LaCaAsSe (space group R3m); SevenNet-l3i5 (machine-learned potential); incompressibility 50 GPa
ZnCd3Se8 (space group R-3); GGA-PBEsol; incompressibility 61 GPa
Hf8Au2SiGeC4 (space group Imm2); PET-OMat-S (machine-learned potential); incompressibility 154 GPa
Zn5MgSTe3Se2 (space group Pm); SevenNet-l3i5+D3(BJ) (machine-learned potential); incompressibility 56 GPa
Zn3PdPt2Zr3 (space group P-62m); MACE-MPA-0 (machine-learned potential); incompressibility 126 GPa
ordered Cs0.25Rb0.75GdSe2 (space group R-3m); PET-OMat-S (machine-learned potential); incompressibility 34 GPa
Ru2B3C (space group Fmm2); MACE-MPA-0 (machine-learned potential); incompressibility 303 GPa
GaCd2NO2 (space group Cmc21); SevenNet-l3i5 (machine-learned potential); incompressibility 117 GPa